Calculated properties

| compound | symmetry | case | theory | remark | result |
|---|---|---|---|---|---|
| CaYO(BO3) | Pnma | - | r2SCAN+rVV10 | - | compression modulus 104 GPa |
| AuSc7B24O48 | C2 | - | r²SCAN | - | net magnetization 0.0 μ_B/atom |
| (110) Ca2LaGeN surface | P4/mmm | - | r2SCAN+rVV10 | - | surface formation energy 1.0 J m-2 |
| CaAl5 | Cmcm | - | r²SCAN | - | shear modulus G 20 GPa; elastic modulus 54 GPa |
| TiSnO4 | P-421m | neutral Va_{O}, O-rich limit | r²SCAN | - | formation energy 4.2 eV |
| (0001) GaAl3O6 surface | R-3 | - | r²SCAN | - | surface formation energy 1.5 J m-2 |
| ZnBeSi2N4 | Pc | - | evGW0 from r2SCAN | - | minimum direct band gap (evGW0) 6.88 eV |
| Mg2Co5B4 | Fmmm | - | r²SCAN | - | minimum anti-site pair energy 2.14 eV |
| Ca2Pd5P2 | P4/mmm | (102) surface | r²SCAN | - | surface formation energy 1.2 J m-2 |
| AgCd2GaS4 | Pmn21 | - | r2SCAN+rVV10 | - | minimum anti-site pair energy 0.29 eV |
| Ag2IrO4 | C2/m | neutral Va_{O} | r²SCAN | - | net magnetic moment of the vacancy supercell relative to the pristine supercell 1.99 μ_B |
| CuSn8Ge15O48 | P1 | - | r²SCAN | the magnetic order is undecided | net magnetization 0.0 μ_B/atom |
| Ba2SrTeO6 | R-3 | - | r2SCAN+rVV10 | - | net magnetization 0.0 μ_B/atom |
| AgCu3In4Te8 | P1 | - | r2SCAN+rVV10 | - | compression modulus 50 GPa |
| Ag2S3 | Fdd2 | - | r²SCAN | - | volume 24 Å³/atom |
| Mg4Ti5NbO16 | P1 | - | r2SCANh | - | volume 11 Å³/atom |